NbW2Mo (space group F-43m), Ti substituting for W (next to 4 Mo and 4 W), 1 in 16
functional: r2SCAN+SOC
substitution energy: 0.01 eV

La<sub>8</sub>As<sub>3</sub>PS<sub>4</sub> (space group R-3m, #166), Te at the S position (Te<sub>S</sub>) (site 2 of 2), sublattice concentration 1/8
functional: r2SCAN
substitution energy: 1.54 eV